Calculated properties

hexagonal Pt₂Si₃(0001)/cuprite Cu₂O(111) interface | r²SCAN+rVV10 with HSE06 band edges (remark: this method failed a lab check: a barrier's change between two metals on one substrate) | Schottky barrier Φn: 1.07 eV | Schottky barrier Φp: 0.886 eV
orthorhombic MgB₄(100) on top of chalcopyrite CuBS₂(110) | r²SCAN+rVV10 | work of separation W_sep: 0.675 J m⁻² | minimum interfacial distance: 1.77 Å | dipole potential step across the interface: -1.96 eV